{"compound": "rearranged form of bare monoclinic HfO2(001), after replacing 5.7 O per nm² by 2 Br each", "system": "reaction O(surface) + Br2(g) → 2 Br(surface) + 1/2 O2(g), 1.05 nm² cell", "method": "HSE06//r²SCAN+rVV10", "remark": "not checked against measurements; a rebuilt layer, which a real surface needn't reach", "mean reaction energy (from zero up to this coverage) [eV]": 0.56}
{"compound": "Al(110) slab, initially bare, with Cl surface coverage of 8.9 atoms per square nanometre", "system": "reaction Cl(g) → Cl(surface), in-plane supercell area: 0.90 nm2", "method": "RPBE//r²SCAN+rVV10", "remark": "r2SCAN+rVV10 missed its lab check; a rebuilt layer, which a real surface needn't reach", "mean reaction energy (from zero up to this coverage) [eV]": -3.31}